DFT results

## Ru(0001) with 1 ML of H in fcc hollow sites, reaction HfCp(NMe2)3 → Hf(NMe2)3* + C5H5* (HfCp(NMe2)3 = (cyclopentadienyl)tris(dimethylamido)hafnium), 1.01 nm² cell
r²SCAN+rVV10 results
remark: crowded by its periodic images
smallest of the 5 scissile hafnium–carbon bond distances at the transition state: 2.76 Å
longest hafnium–carbon distance in the transition state among the 5 such bonds broken in the reaction: 4.78 Å
lower bound on the imaginary frequency of the transition state: 28 cm⁻¹